Computed values

When a C vacancy near the interface of nitrided SiO2 on the polar faces of 4H-SiC (6.4 Å into the 4H-SiC from interface 1, the Si face, (0001), of 4H-SiC against nitrided SiO2, at a site bonded to 4 Si) is calculated with TASK (remark: one site in one model; shallow levels aren't counted), the stable charge with the Fermi level at the VBM of 4H-SiC is 2 e and the stable charge with the Fermi level at the CBM of 4H-SiC is -2 e.